Simulation summary

Tetrakis(dimethylamido)hafnium adsorbed on a full inhibitor layer of trichloro(propyl)silane (bound by Si(nPr)Cl3 + H* → SiC3H7Cl2* + HCl; 2.5 per nm²) on OH-terminated amorphous HfO2 (6.7 OH nm⁻²) (1.19 nm² cell, gas at 10 Pa) was studied in transition-state theory on optB88-vdW//r2SCAN+rVV10 (remark: not checked against measurements; one patch of a glass that a learned potential made; with estimated vibrations), where its log10 of the equilibrium fractional coverage by the intact molecule, ignoring reactions (250 °C) equals -4.8.
one Cu atom on a free-standing pristine MoSe2 monolayer with the trigonal prismatic 1H structure was studied in rev-vdW-DF2 on r2SCAN+rVV10 geometries (remark: not checked against measurements), where its barrier to pass through the sheet from where it lands equals 2.17 eV.
Within CCSD(T)//PBE0-D3(BJ), the gas-phase reaction LaCl2Br → LaCl2 + Br (remark: not checked against measurements) is found to have a bond dissociation enthalpy at 298 K of 449.4 kJ/mol.
Within r2SCAN+rVV10 with PBEsol's Born charges and ε∞, rutile TiO2 with 2 Ga for Ti and 1 O vacancy in 8 formula units (lowest arrangement found, (110) film at +2% biaxial strain, space group P1, the ideal rutile cell's axes a ≤ b, single domain at 0 K and fixed strain) (remark: this method missed its lab check; for one orientation of the dopants; the cell is polar, so this may be a frozen ferroelectric's response; undoped rutile TiO2 comes out much too soft) is found to have a mean static permittivity of 56.3, a static permittivity normal to the film of 52.9, a static permittivity along a of 43.9, a static permittivity along b of 57.6 and a static permittivity along c of 67.5.
the gas-phase ligand exchange AlH(CH3)2 + AlI3 → AlH(CH3)I + Al(CH3)I2 was studied in PW6B95-D3(BJ)//ωB97X-D3(BJ) (remark: not checked against measurements), where its reaction enthalpy at 298 K equals -23.5 kJ/mol.
A Si dangling bond (backed by three Si) (charge -1; 0.4 Å into the Si from the Si/SiO2 interface at the channel's upper face; nearest its centre are Si at 0.0 Å, Si at 2.3 Å and Si at 2.4 Å) in a stack of La-incorporated HfO2/SiO2 on Si(001) was studied in PBEsol on HSE06 geometries (remark: atoms' shifts narrowly missed their lab check; one small model of the interface), where its initial-state Si 2p binding-energy shift caused by the defect (one atom 4.0 Å from the defect's centre, the higher in value of 2 sorts there) equals -0.23 eV.
Within LAK on r2SCAN geometries, an In atom (bonded to 6 O; 3.67 Å from the defect) at an O vacancy holding one H (charge +1; as H on metal; the missing O was bonded to 1 In, 1 Ga and 1 Zn; nearest metals Ga at 1.7 Å, Zn at 2.1 Å, In at 2.1 Å, In at 3.6 Å and In at 3.8 Å) in amorphous InGaZnO_x (In/Ga/Zn molar ratio 2/1/1) (remark: such values missed their lab check, which had only other elements; a learned potential made the glass) is found to have a quadrupole coupling C_Q of ¹¹⁵In of -109 MHz.
adsorbed atomic H on substrate-free monolayer WSe2 (coverage 0.66 per nm²) was studied in rev-vdW-DF2//r2SCAN+rVV10 (remark: not checked against measurements), where its adsorption energy (negative if bound) equals -1.02 eV and its adsorption energy (against half a free H2 molecule) equals 1.41 eV.
C2H2 adsorbed on the Si-terminated Mo3Si(110) surface was studied in rev-vdW-DF2, where its shortest bond from adsorbate C to surface Si equals 1.87 Å, its shortest bond from adsorbate C to surface Mo equals 2.14 Å, its C-H bond length within the adsorbate equals 1.10 Å and its C-C bond length within the adsorbate equals 1.43 Å.
An O atom (bonded to 4 In at 2.20 to 2.30 Å) in amorphous-phase In2O3 (defect-free, quenched sample 3) was studied in r2SCAN with semicore states (remark: such values missed their lab check; a learned potential made the glass), where its quadrupole coupling C_Q of ¹⁷O equals 3.48 MHz.
Within ωB97M-V//PBE0-D3(BJ), the gas-phase reaction PbEt → Pb + Et (remark: spin-orbit coupling is treated only roughly) is found to have a bond dissociation enthalpy at 298 K of 121.9 kJ/mol, a Gibbs energy of reaction at 298 K and 1 bar of 88 kJ/mol, a Gibbs energy of reaction at 500 K and 1 bar of 65 kJ/mol and a Gibbs energy of reaction at 700 K and 1 bar of 42 kJ/mol.
Within ωB97X-D3(BJ), gaseous SeF2 (name: selenium difluoride) is found to have a harmonic wavenumber (mode 1 of 3 in ascending order) of 270 cm-1, a harmonic wavenumber (mode 2 of 3 in ascending order) of 697 cm-1 and a harmonic wavenumber (mode 3 of 3 in ascending order) of 730 cm-1.
Within r2SCAN+rVV10, a single Pd adatom on Ta(110) (unreacted with the surface) (remark: this method missed its lab check) is found to have a binding energy against the free atom (positive if bound) of 5.46 eV.
Within RPBE-D3//r2SCAN+rVV10, CH4 adsorbed on clean Ge(100)-(2×2), primitive cell, buckled dimers (coverage 0.78 per nm², intact) (remark: the same calculation in r2SCAN+rVV10 missed its lab check) is found to have an adsorption energy (negative if bound) of -0.15 eV.
Ag_Al in sapphire (aluminum oxide) (charge -2, Ag relaxed off the site, no free-carrier scattering, averaged over directions) was studied in r2SCAN + T-matrix and Boltzmann transport (remark: this method missed its lab check on dopants that give free carriers; the defect's scattering is probably a little low; may not be converged in the phonon mesh), where its threshold defect concentration (lowering the lattice thermal conductivity at 300 K by 10%) equals 1.5e+19 cm⁻³ and its threshold defect concentration (lowering the lattice thermal conductivity at 300 K by 50%) equals 2.4e+20 cm⁻³.
The reaction O(surface) + 2 HF(g) → 2 F(surface) + H2O(g) on rearranged F-containing amorphous SiO2 after replacement of 0.7 O/nm² with 2 F each (1.45 nm² cell) was studied in rev-vdW-DF2//r2SCAN+rVV10 (remark: not checked against measurements; one patch of a glass that a learned potential made), where its mean reaction energy (from zero up to this coverage) equals -1.24 eV.
Within ωB97M-V//r2SCAN+rVV10, atomic Cl adsorbed on amorphous Si3N4 with 4.3 NH2 and 4.3 NH per nm² (coverage 0.86 per nm²) (remark: not checked against measurements; one small patch, and a learned potential made the glass; the surface is metastable, as it has a lower form; a bond of the surface opens) is found to have an adsorption energy (negative if bound) of -2.06 eV and an adsorption energy (against half a free Cl2 molecule) of -0.81 eV.
Within rev-vdW-DF2, the reaction Al(CH3CH(CH2)CH3)3* → Al(CH3CH(CH2)CH3)2* + CH3CH(CH2)CH3* on Al-terminated θ-CuAl2(001) (remark: this method puts whole depositions too far uphill) is found to have a reaction energy (each species adsorbed separately) of -0.23 eV.
Within hybrid DFT (HSE06), Si_Zr in ordered Hf0.5Zr0.5O2 (P-1, triclinic) (an ordered alloy) (remark: the carriers may be the host's own; a charge may not be stable) is found to have a highest stable charge of 4 e.
the SnS-type SnTe monolayer (at -1% biaxial strain, in a form with no polar shift, on the polar form's lattice) was studied in r2SCAN+rVV10 (remark: not checked against measurements), where its energy relative to the polar form equals 6.21 meV per 4-atom cell.
Cl_i in FeSi-type ruthenium monosilicide was studied in hybrid DFT (HSE06) (remark: a lower state may be missing; this method missed its lab check), where its highest stable charge equals 1 e and its lowest stable charge equals 0.00 e.
Within scalar-relativistic r2SCAN, a two-atom system of uncharged Li and K in free space (lowest electronic state found, positive if the K end is positive) is found to have a dipole moment (0.6 Å apart) of 1.39 D, a dipole moment (0.7 Å apart) of 4.12 D, a dipole moment (0.8 Å apart) of 4.64 D, a dipole moment (0.9 Å apart) of 4.75 D, a dipole moment (1 Å apart) of 4.66 D and a dipole moment (1.1 Å apart) of 4.49 D.
Within DFT (PBEsol), W at the Σ5 (310)[001] symmetric tilt grain boundary in fcc Ir (one solute atom per 0.94 nm²) (remark: only its sign in r2SCAN was checked against measurements) is found to have a Rice-Wang change in the work of separation per solute atom (negative if embrittling) (solute at its most stable site on either fracture surface) of 0.02 eV.
Within DFT (PBEsol), Zr (hcp) bicrystal with a (22-41) symmetric tilt boundary, rotation axis [1-100] (remark: the same calculation in r2SCAN missed its lab check; may depend on the cell's size; the boundary is a wide layer) is found to have a grain boundary energy of 0.511 J/m².
Within LC-ωPBE-D3(BJ)/SMD//B3LYP-D4, the breaking of the Ge-O bond in a cluster model of GeO2, Ge(OH)3-OGe(OH)3, on reaction with HCl in the aqueous phase (3 further explicit waters, etchant at 1 mol/L, its parts already together, associative path) (remark: this method missed its lab check) is found to have a Gibbs energy of the reactant complex relative to the separated reactants (25 °C) of 7.6 kJ/mol, a Gibbs energy of the first intermediate relative to the separated reactants (adduct, 25 °C) of 27.2 kJ/mol, a Gibbs energy of the second intermediate relative to the separated reactants (adduct, 25 °C) of 20.0 kJ/mol, a Gibbs energy of the third transition state relative to the separated reactants (Ge-O breaks, 25 °C) of 28.5 kJ/mol and a Gibbs energy of the product complex relative to the separated reactants (25 °C) of 10.6 kJ/mol.
monoclinic Hf0.5Zr0.5O2, space group P21/c, with Ge substituted on 6.25% of the cation sublattice (clamped to the polar phase's (111) plane at +1% biaxial strain, in its own lowest orientation, one quasi-random Hf15Zr15Ge2O64 cell) was studied in r2SCAN+rVV10 (remark: the monoclinic phase is strongly distorted), where its effective coordination number of Ge equals 5.1, its mean bond length of Ge equals 1.900 Å, its effective coordination number of Hf equals 6.1, its mean bond length of Hf equals 2.115 Å, its effective coordination number of Zr equals 6.0 and its mean bond length of Zr equals 2.118 Å.
Within r2SCAN + Boltzmann transport with a constant mean free path, BaSn3 (P63/mmc, hexagonal) (r2SCAN structure) (remark: this method missed its lab check; so anisotropic that a polycrystal's value can lie far from the mean) is found to have an apparent carrier density from the size of the mean Hall coefficient at 295 K of 1.09 ×10²² cm⁻³.
Within PBEsol + Boltzmann transport with a constant relaxation time, Cs2AgAuCl6 (Fm-3m, cubic) (r2SCAN structure) (remark: the same calculation in r2SCAN missed its lab check on Hall coefficients for a constant mean free path; without dispersion, so weakly bound layers or chains may lie too far apart; the mean Hall coefficient's sign depends on the scattering that is assumed) is found to have an ordinary weak-field Hall coefficient at 295 K (negative if electron-like) of 5.75 ×10⁻¹⁰ m³/C.
Within PBE0-D3(BJ)//ωB97X-D3(BJ), the reaction SiCl2BrI(g) + e⁻ → SiCl2Br⁻(g) + I(g) (remark: not checked against measurements) is found to have a thermochemical threshold energy at 0 K of 0.14 eV.
F on C's site next to N on C's site in 4H-SiC (P63mc) (4H polytype, charge +1, spin 1/2, on the hexagonal site of C and the quasi-cubic site of C, about C1 symmetry, nucleus: C with 4 Si at 1.88 to 1.91 Å, 4.87 Å from the atom with the most spin) was studied in PBEsol on HSE06 geometries (remark: this charge is never the stable one), where its isotropic ¹³C hyperfine coupling a equals 24.1 MHz, its axial ¹³C hyperfine coupling b (A∥ = a + 2b) equals 3.45 MHz and its net spin on the atom (in its Voronoi cell) equals 0.034 electrons.
An In atom (bonded to 6 O; 2.85 Å from the defect) at an O vacancy (charge +2; the missing O was bonded to 2 In and 2 Zn; nearest metals In at 1.8 Å, Zn at 2.2 Å, Zn at 2.5 Å, In at 2.9 Å and Zn at 3.2 Å) in non-crystalline In-Zn oxide of metal composition In:Zn = 1:5 was studied in LAK on r2SCAN geometries (remark: such values missed their lab check, which had only other elements; a learned potential made the glass), where its quadrupole coupling C_Q of ¹¹⁵In equals 180 MHz.
P_N in aluminum nitride (charge +3, spin 1/2, about C1 symmetry, nucleus: Al with 3 N at 1.83 to 1.86 Å and 1 P at 2.49 Å, 2.49 Å from the atom with the most spin) was studied in r2SCAN on HSE06 geometries (remark: a lower, rearranged state exists), where its quadrupole coupling eQVzz/h of ²⁷Al equals 19.4 MHz and its net spin on the atom (in its Voronoi cell) equals 0.050 electrons.